Compound & System & Theory & Remark & Result \\
\hline
glassy In2O3 & O atom (bonded to 4 In; 3.25 Å from the defect) at an O vacancy holding one H (charge +1; as H on metal; the missing O was bonded to 3 In; nearest metals In at 2.3 Å, In at 2.7 Å, In at 2.8 Å, In at 2.8 Å and In at 3.6 Å) & r2SCAN & such values missed their lab check; a learned potential made the glass & quadrupole coupling C_Q of ¹⁷O 4.32 MHz; field-gradient asymmetry η 0.29 \\
amorphous In-Ga-Zn oxide (In:Ga:Zn = 2:2:1) & O atom (bonded to 1 In and 2 Ga; 2.04 Å from the defect) at interstitial H (charge -1; as a hydroxyl; nearest metals Ga at 2.5 Å, In at 2.7 Å, Ga at 3.2 Å, In at 3.2 Å and Ga at 3.5 Å) & LAK on r2SCAN geometries & such values missed their lab check; a learned potential made the glass; it may ionize in a larger cell; metals trap two of the electrons, and in HSE06 such forms are almost never as stable as charge +1; includes a lasting rearrangement of the glass & quadrupole coupling C_Q of ¹⁷O 3.25 MHz \\
low-density a-InGaZnO4 model with ρ = 4.75 g·cm⁻³ & O atom (neighbours Ga at 1.83 Å (which has 4 O), Ga at 1.87 Å (4 O), Zn at 2.02 Å (4 O); 2.53 Å from the defect) at an O vacancy holding one H (charge -1; as H on metal; the missing O was bonded to 2 In and 1 Zn; nearest metals In at 2.1 Å, In at 2.1 Å, Zn at 2.2 Å, Zn at 2.7 Å and Zn at 3.6 Å) & LAK on r2SCAN geometries & such values missed their lab check; a learned potential made the glass; metals trap two of the electrons, and in HSE06 such forms are almost never as stable as charge +1 & quadrupole coupling C_Q of ¹⁷O 4.28 MHz; field-gradient asymmetry η 0.54 \\
indium zinc oxide (amorphous, 1 In per 1 Zn) & O atom (bonded to 1 In and 3 Zn; 2.56 Å from the defect) at interstitial H (charge +1; as a hydroxyl; nearest metals Zn at 2.4 Å, In at 2.5 Å, Zn at 2.6 Å, In at 2.7 Å and Zn at 2.7 Å) & LAK on r2SCAN geometries & such values missed their lab check; a learned potential made the glass; includes a lasting rearrangement of the glass & quadrupole coupling C_Q of ¹⁷O -2.54 MHz \\
a-InGaZnO (In:Ga:Zn = 2:1:1) & O atom (bonded to 3 In and 1 Ga; 2.45 Å from the defect) at an O vacancy (charge 0; the missing O was bonded to 3 In; nearest metals In at 1.7 Å, In at 1.9 Å, In at 2.3 Å, In at 3.1 Å and Ga at 3.3 Å) & LAK on r2SCAN geometries & such values missed their lab check; a learned potential made the glass & quadrupole coupling C_Q of ¹⁷O 2.23 MHz \\
a-InGaZnO (In:Ga:Zn = 1:1:2) & O atom (bonded to 1 In and 3 Zn; 3.82 Å from the defect) at interstitial H (charge -1; as H on metal; nearest metals In at 1.8 Å, In at 2.0 Å, In at 2.9 Å, Zn at 3.0 Å and Zn at 3.0 Å) & HSE06 on r2SCAN geometries & such values missed their lab check; a learned potential made the glass; usually not the lowest form at this charge; includes a lasting rearrangement of the glass & quadrupole coupling C_Q of ¹⁷O -4.23 MHz \\
a-InGaZnO (In:Ga:Zn = 1:2:1) & O atom (bonded to 1 In and 2 Ga; 3.64 Å from the defect) at interstitial H (charge -1; as a hydroxyl; nearest metals Ga at 2.4 Å, In at 2.5 Å, Ga at 2.8 Å, Ga at 2.9 Å and In at 3.0 Å) & LAK on r2SCAN geometries & such values missed their lab check; a learned potential made the glass; it may ionize in a larger cell; metals trap two of the electrons, and in HSE06 such forms are almost never as stable as charge +1; includes a lasting rearrangement of the glass & quadrupole coupling C_Q of ¹⁷O 4.54 MHz \\
a-InGaZnO (In:Ga:Zn = 2:1:2) & O atom (bonded to 1 Ga and 3 Zn; 3.67 Å from the defect) at interstitial H (charge +1; as a hydroxyl; nearest metals Zn at 2.5 Å, Zn at 2.5 Å, Zn at 2.5 Å, In at 2.6 Å and In at 2.7 Å) & LAK on r2SCAN geometries & such values missed their lab check; a learned potential made the glass; the structure isn't a minimum in HSE06 & quadrupole coupling C_Q of ¹⁷O 2.70 MHz \\
a-InGaZnO (In:Ga:Zn = 10:1:1) & O atom (bonded to 4 In; 3.75 Å from the defect) at interstitial H (charge -1; as a hydroxyl; nearest metals In at 2.6 Å, In at 2.7 Å, In at 2.7 Å, In at 2.8 Å and In at 2.9 Å) & HSE06 on r2SCAN geometries & such values missed their lab check; a learned potential made the glass; it may ionize in a larger cell; metals trap two of the electrons, and in HSE06 such forms are almost never as stable as charge +1; the sign means little, as η is near 1 & quadrupole coupling C_Q of ¹⁷O 2.02 MHz \\
a-InGaZnO (In:Ga:Zn = 3:1:1) & O atom (bonded to 1 In, 1 Ga and 2 Zn; 3.08 Å from the defect) at an O vacancy (charge +2; the missing O was bonded to 3 In and 1 Ga; nearest metals Ga at 2.1 Å, In at 2.5 Å, In at 2.5 Å, In at 2.7 Å and In at 3.3 Å) & r2SCAN & such values missed their lab check; a learned potential made the glass; the sign means little, as η is near 1 & quadrupole coupling C_Q of ¹⁷O -2.05 MHz; field-gradient asymmetry η 0.95 \\
amorphous Ga-Zn oxide (Ga:Zn = 1:2) & O atom (bonded to 4 Zn at 1.94 to 2.06 Å), defect-free, quenched sample 2 & LAK on r2SCAN geometries & such values missed their lab check; a learned potential made the glass & quadrupole coupling C_Q of ¹⁷O -2.19 MHz \\
a-InGaZnO (In:Ga:Zn = 1:3:2) & O atom (bonded to 2 Ga and 1 Zn at 1.85 to 1.92 Å) (the 2nd highest in coupling of 3 such), pristine, quenched model 7 & r2SCAN with semicore states & such values missed their lab check; a learned potential made the glass & quadrupole coupling C_Q of ¹⁷O 4.28 MHz \\
amorphous Ga2O3 & O atom (bonded to 3 Ga; 3.35 Å from the defect) at interstitial H (charge +1; as a hydroxyl; nearest metals Ga at 2.3 Å, Ga at 2.4 Å, Ga at 2.5 Å, Ga at 2.7 Å and Ga at 3.1 Å) & r2SCAN & such values missed their lab check; a learned potential made the glass & quadrupole coupling C_Q of ¹⁷O 5.54 MHz; field-gradient asymmetry η 0.61 \\
indium zinc oxide (amorphous, 1 In per 3 Zn) & O atom (bonded to 3 In and 1 Zn; 3.77 Å from the defect) at an O vacancy holding one H (charge -1; as H on metal; the missing O was bonded to 3 In and 1 Zn; nearest metals In at 1.7 Å, Zn at 2.0 Å, Zn at 2.2 Å, Zn at 2.7 Å and Zn at 3.0 Å) & HSE06 on r2SCAN geometries & such values missed their lab check; a learned potential made the glass; it may ionize in a larger cell; metals trap two of the electrons, and in HSE06 such forms are almost never as stable as charge +1; the sign means little, as η is near 1 & quadrupole coupling C_Q of ¹⁷O -3.98 MHz \\
indium gallium oxide (amorphous, 2 In per 1 Ga) & O atom (bonded to 2 In and 1 Ga at 1.98 to 2.14 Å), pristine, quenched model 2 & r2SCAN & such values missed their lab check; a learned potential made the glass & quadrupole coupling C_Q of ¹⁷O 4.23 MHz; field-gradient asymmetry η 0.41 \\
a-InGaZnO (In:Ga:Zn = 5:1:3) & O atom (bonded to 1 In, 1 Ga and 1 Zn; 3.51 Å from the defect) at interstitial H (charge -1; as a hydroxyl; nearest metals Zn at 2.3 Å, Zn at 2.6 Å, Zn at 2.6 Å, In at 2.7 Å and Ga at 3.0 Å) & r2SCAN & such values missed their lab check; a learned potential made the glass; it may ionize in a larger cell; metals trap two of the electrons, and in HSE06 such forms are almost never as stable as charge +1 & quadrupole coupling C_Q of ¹⁷O 5.39 MHz; field-gradient asymmetry η 0.40 \\
indium gallium oxide (amorphous, 1 In per 1 Ga) & O atom (bonded to 1 In and 2 Ga at 1.84 to 2.23 Å), pristine, quenched model 3 & LAK on r2SCAN geometries & such values missed their lab check; a learned potential made the glass & quadrupole coupling C_Q of ¹⁷O 4.99 MHz \\
amorphous Ga-Zn oxide (Ga:Zn = 2:1) & O atom (bonded to 2 Ga and 2 Zn; 3.26 Å from the defect) at interstitial H (charge +1; as a hydroxyl; nearest metals Ga at 2.2 Å, Ga at 2.3 Å, Ga at 2.6 Å, Ga at 2.8 Å and Ga at 3.4 Å) & r2SCAN & such values missed their lab check; a learned potential made the glass & quadrupole coupling C_Q of ¹⁷O 2.86 MHz; field-gradient asymmetry η 0.39 \\
a-InGaZnO (In:Ga:Zn = 4:2:3) & O atom (bonded to 2 In and 2 Zn; to 3 In without the defect; 2.44 Å from the defect) at an O vacancy holding two H (charge 0; as two H on metals; the missing O was bonded to 4 In; nearest metals In at 2.1 Å, In at 2.2 Å, In at 2.6 Å, In at 2.6 Å and In at 3.3 Å) & r2SCAN & such values missed their lab check; a learned potential made the glass & quadrupole coupling C_Q of ¹⁷O 2.06 MHz; field-gradient asymmetry η 0.67 \\
amorphous Ga-Zn oxide (Ga:Zn = 5:1) & O atom (bonded to 3 Ga at 1.85 to 1.88 Å), defect-free, quenched sample 2 & r2SCAN with semicore states & such values missed their lab check; a learned potential made the glass & quadrupole coupling C_Q of ¹⁷O 5.97 MHz \\
a-InGaZnO (In:Ga:Zn = 2:1:3) & O atom (bonded to 1 In, 1 Ga and 2 Zn; 2.83 Å from the defect) at an O vacancy (charge 0; the missing O was bonded to 1 In, 2 Ga and 1 Zn; nearest metals Ga at 1.5 Å, In at 1.9 Å, Zn at 2.0 Å, Ga at 2.4 Å and In at 3.2 Å) & LAK on r2SCAN geometries & such values missed their lab check; a learned potential made the glass & quadrupole coupling C_Q of ¹⁷O 1.86 MHz \\
amorphous In-Ga-Zn oxide (In:Ga:Zn = 3:1:2) & O atom (bonded to 1 Ga and 2 Zn; 3.82 Å from the defect) at interstitial H (charge +1; as a hydroxyl; nearest metals Zn at 2.2 Å, Ga at 2.5 Å, Ga at 2.8 Å, Zn at 2.8 Å and In at 3.0 Å) & LAK on r2SCAN geometries & such values missed their lab check; a learned potential made the glass & quadrupole coupling C_Q of ¹⁷O 1.97 MHz \\